First-principles data

compound & symmetry & case & theory & remark & result \\
\hline
TiHfC2 & - & slab model of the (100) surface, about 10 Å thick ({110} on the underlying cubic axes), with Nb for the outermost Ti & HISS & - & density of states within about 0.2 eV of the Fermi level 0.293 states/eV per atom \\
Al3Nb5 & I4/mcm & (101) slab, 9.1 Å film & hybrid DFT (HSE06) & - & density of states within about 0.2 eV of the Fermi level 0.659 states/eV per atom \\
MnNb8 & I4/mmm & (100) slab, 19.3 Å film & DFT (r2SCAN) & - & density of states within about 0.2 eV of the Fermi level 1.037 states/eV per atom \\
Al2PtBa2 & R-3m & (11-20) slab, 4.3 Å film & DFT-PBEsol & - & density of states within about 0.2 eV of the Fermi level 1.185 states/eV per atom \\
Pt2SrGe & P63/mmc & (10-10) slab, 11.3 Å film & DFT (r2SCAN) & - & density of states within about 0.2 eV of the Fermi level 0.425 states/eV per atom \\
SnRh2Ba & P63/mmc & (10-10) slab, 11.8 Å film & DFT (r2SCAN) & - & density of states within about 0.2 eV of the Fermi level 0.706 states/eV per atom \\
GaAuPd2Sc4 & R-3m & (10-10) slab, 6.7 Å film & MS1 & - & density of states within about 0.2 eV of the Fermi level 0.625 states/eV per atom \\
MnCoGe & Pnma & (010) surface, 5.6 Å film & DFT (r2SCAN) & doubtful & density of states within about 0.2 eV of the Fermi level 0.494 states/eV per atom; spin polarisation near the Fermi level 2.54 % \\
TaMoN & P4/nmm & - & r2SCAN+SOC & - & density of states within about 0.2 eV of the Fermi level 0.252 states/eV per atom \\
BiNiTe & P3m1 & (11-20) slab, 12.0 Å film & hybrid DFT (HSE06) & - & density of states within about 0.2 eV of the Fermi level 0.266 states/eV per atom \\
AlLa5Mg4 & P4/mmm & (110) slab, 5.5 Å film & HSE12s & - & density of states within about 0.2 eV of the Fermi level 1.195 states/eV per atom \\
La4SnSe3 & I4/mmm & (100) surface, 6.1 Å film & hybrid DFT (HSE06) & - & density of states within about 0.2 eV of the Fermi level 0.433 states/eV per atom \\
Fe5Pd7 & C2/m & (100) surface, 13.2 Å film & r2SCAN+rVV10 & - & density of states within about 0.2 eV of the Fermi level 0.680 states/eV per atom; spin polarisation near the Fermi level -59.44 %; largest spin moment on one atom 3.470 μB \\
TiMnRuSn & F-43m & - & MVS & doubtful & density of states within about 0.2 eV of the Fermi level 1.098 states/eV per atom; mean Fermi velocity 2.450 10⁵ m/s; spin polarisation near the Fermi level -39.53 %; largest spin moment on one atom 3.116 μB \\
Zr5YN6 & C2/m & (010) slab, 9.7 Å film & DFT (LDA) & - & density of states within about 0.2 eV of the Fermi level 0.350 states/eV per atom \\
Au2Zr & I4/mmm & - & DFT (LDA) & - & density of states within about 0.2 eV of the Fermi level 0.566 states/eV per atom; mean Fermi velocity 2.479 10⁵ m/s \\
AlZn4Pt2Si & P-6m2 & (11-20) slab, 10.4 Å film & r2SCAN+SOC & - & density of states within about 0.2 eV of the Fermi level 0.246 states/eV per atom \\
NbRhAu & I4mm & - & MGGAC & - & density of states within about 0.2 eV of the Fermi level 0.595 states/eV per atom; mean Fermi velocity 3.760 10⁵ m/s \\
Rh2Ir & I41/amd & (001) slab, 5.7 Å film & optB88-vdW & - & density of states within about 0.2 eV of the Fermi level 1.488 states/eV per atom \\
NbZr2Se6 & C2/m & 2D sheet, 2 layers & rVV10 & - & density of states within about 0.2 eV of the Fermi level 0.404 states/eV per atom \\
SnNbHfS6 & P312 & 2D sheet, 2 layers & HSEsol & - & density of states within about 0.2 eV of the Fermi level 0.147 states/eV per atom \\
Ni2PdCoFe2 & - & slab model of the (100) surface, about 11 Å thick (on the ordered crystal's own axes), with Ir for the outermost Ni & DFT (r2SCAN) & - & density of states within about 0.2 eV of the Fermi level 0.699 states/eV per atom; spin polarisation near the Fermi level -50.98 %; largest spin moment on one atom 3.227 μB \\
Fe3Pt2Pd & - & (101) film, about 10 Å thick ({301} on the underlying tetragonal axes), with Ag for the outermost Pt & DFT (LDA) & - & density of states within about 0.2 eV of the Fermi level 0.869 states/eV per atom; spin polarisation near the Fermi level -54.96 %; largest spin moment on one atom 2.919 μB \\
ZnCuLa2Si2 & P-6m2 & - & AM05 & - & density of states within about 0.2 eV of the Fermi level 0.870 states/eV per atom \\
Mg2Ga & P63/mmc & (0001) surface, 14.4 Å film & hybrid DFT (HSE06) & - & density of states within about 0.2 eV of the Fermi level 0.362 states/eV per atom \\
ZrCr2S4 & - & slab model of the (001) surface, about 11 Å thick (on the ordered crystal's own axes), with Te for the outermost S & hybrid DFT (HSE06) & - & density of states within about 0.2 eV of the Fermi level 0.241 states/eV per atom; spin polarisation near the Fermi level 43.32 %; largest spin moment on one atom 2.998 μB \\
GaHfSc2 & P4/mmm & - & MS-PBEl & - & density of states within about 0.2 eV of the Fermi level 0.910 states/eV per atom \\
MnTa4 & I4/m & - & hybrid DFT (HSE06) & - & density of states within about 0.2 eV of the Fermi level 0.638 states/eV per atom \\
CuPd2Fe & - & slab model of the (100) surface, about 8 Å thick ({110} on the underlying tetragonal axes) & HISS & doubtful: the cells may be in different spin or electronic states, so their differences needn't come from the stated change & density of states within about 0.2 eV of the Fermi level 0.191 states/eV per atom; spin polarisation near the Fermi level 8.07 %; largest spin moment on one atom 3.626 μB \\
YSc2Sb3 & - & (100) film, about 8 Å thick ({110} on the underlying cubic axes) & DFT (r2SCAN) & - & density of states within about 0.2 eV of the Fermi level 0.204 states/eV per atom \\
Sn2In6Mg & P-3m1 & - & DFT (r2SCAN) & doubtful & density of states within about 0.2 eV of the Fermi level 0.334 states/eV per atom \\
Mg2PtAg3O6 & - & (010) film, about 14 Å thick ({11-20} on the underlying hexagonal axes), with Ba for the outermost Mg & hybrid DFT (HSE06) & - & density of states within about 0.2 eV of the Fermi level 0.375 states/eV per atom \\